{"compound": "ScNb3", "space_group": "P63/mmc", "method": "CHGNet 0.3.0 (machine-learned potential)", "atomic volume [A^3/atom]": 19.6}
{"compound": "Ti6HfNb2In3", "space_group": "Cmmm", "system": "-2.4% biaxial strain in the (001) plane", "method": "r2SCAN+rVV10+SOC", "atomic volume [A^3/atom]": 18.1}